* gaseous TaBr: ωB97M-V//PBE0-D3(BJ) (remark: spin-orbit coupling is treated only roughly; a ground state's spin is unsure) ground-state spin multiplicity (2S+1) 3
* Si vacancy on the Pd/Si-terminated (10-10) surface of Fe2P-type Pd2Si, ideal cut, lowest-energy termination: PBEsol + transition-state theory with r2SCAN vibrations (remark: the same calculation in r2SCAN missed its lab check on pure metals' adatoms; the vibrations may not be converged with the k-points; the crystal distorts easily, so it may depend on the cell; may be far off, as the crystal is nearly unstable) log10 of the defect diffusivity along [001] in cm²/s at 300 °C -15.2, log10 surface mass diffusivity δD [cm³/s], stoichiometric crystal, [001] direction, 100 °C -38.6, log10 surface mass diffusivity δD [cm³/s], stoichiometric crystal, [001] direction, 300 °C -28.8, log10 surface mass diffusivity δD [cm³/s], stoichiometric crystal, [001] direction, 400 °C -26.0
* Ru(0001) (clean surface), reaction [C4H9S]* + Ti(NMe2)4 → NMe2* + [C4H9S]Ti(NMe2)3 (Ti(NMe2)4 = tetrakis(dimethylamido)titanium) at a full inhibitor layer of butanethiol (bound by BuSH → C4H9S* + ½ H2; 5.7 per nm²), 1.57 nm² cell: r2SCAN+rVV10 (remark: not checked against measurements; a structure isn't fully relaxed; a surface atom is drawn up, over an unknown barrier; an inhibitor lifts off the surface, over an unknown barrier; from a constrained structure, not a true saddle) energy of the transition state with respect to the separated reactants 6.36 eV, activation barrier relative to the adsorbed state 6.98 eV
* wurtzite CdS (space group P63mc), C on S's site: G0W0@r2SCAN + r2SCAN+rVV10 relaxation energies (remark: not converged with the cell's size; not checked against measurements) charge-state transition level (3+/2+) referenced to the VBM 0.39 eV
* CH2CHCH* → C2H2* + CH2* on Si-terminated RhSi(011) (MnP-type, b < a < c): optB88-vdW//rev-vdW-DF2 (remark: not checked against measurements) energy change of the surface reaction, each species adsorbed on its own 0.67 eV
* vacant O site in amorphous In–Ga oxide (In:Ga = 3:1), Fermi level at the conduction band minimum, against ½O2: DFT-HSE06 (remark: a learned potential made the glass; not checked against measurements) standard deviation of the formation energy over sites, charge state +2 0.58 eV
* Si_3≡Si• near SiO2 on Si0.75Ge0.25(001) strained to the Si lattice, 0.8 Å into the Si0.75Ge0.25 from interface 2, total charge 0, reaction: Si-H → bare Si + H in a nearby bond: HSE06 + transition-state theory with a kT/h prefactor (remark: one path at one site in one model; more than one step, with one saddle converged; this method missed its lab check) log10 of the ZPE-corrected forward rate constant in s⁻¹ at 125 °C -17.4, log10 of the ZPE-corrected forward rate constant in s⁻¹ at 400 °C -4.8
* an O vacancy in amorphous In-Zn oxide (In:Zn = 5:1), 174-atom sample no. 4: HSE06 (relaxed in HSE06) + transition-state theory with r2SCAN prefactors (remark: a learned potential made the glass; not checked against measurements; corrected for the glass's own relaxation) base-10 logarithm of the defect diffusivity in cm²/s at 100 °C in the +2 charge state -18.5, base-10 logarithm of the defect diffusivity in cm²/s at 200 °C in the +2 charge state -15.0, base-10 logarithm of the defect diffusivity in cm²/s at 300 °C in the +2 charge state -12.8, base-10 logarithm of the defect diffusivity in cm²/s at 400 °C in the +2 charge state -11.1
* Al2Sc (space group Fd-3m), Al vacancy: DFT-r2SCAN point-defect relaxation volume from a 96-site supercell calculation -4.5 Å3
* SiCl4 adsorbed on OH-terminated amorphous Al2O3 (7.2 OH nm⁻²), coverage 0.90 per nm², intact: r2SCAN+rVV10 (remark: not checked against measurements; one small patch, and a learned potential made the glass; the surface is metastable, as it has a lower form; a bond of the surface opens) adsorption energy (negative if bound) -0.85 eV
* hydrogen interstitial (H_i) in a-In-Ga-Zn-O with In:Ga:Zn = 2:3:1, Fermi level at the conduction band minimum, against ½H2: DFT-HSE06 (remark: a learned potential made the glass; the activation energy is too high, to judge by measurements) standard deviation over samples of the lowest formation energy plus long-range migration barrier, charge +1 0.13 eV
* cation–anion codoped Pca2₁ ZrO2 (La on 6.25% of cation sites, F on 3.12% of anion sites), stress-free, one quasi-random Zr30La2O62F2 cell: DFT-PBEsol mean static relative permittivity at constant strain 27.2, clamped static relative permittivity along a (long axis) 22.7, static dielectric tensor component ε_22 at constant strain 29.5, ε_33^S (static, polar axis c) 29.4